DFT results

We ran DFT (r2SCAN) on La8As4SbP3 (I4/mmm) and found that its calculated band gap E_g is 0.00 eV.

When the (100) facet of MgMnPd6 (I4mm) (3.9 Å slab) is calculated with PBEsol+DMFT, the calculated band gap E_g is 0.00 eV.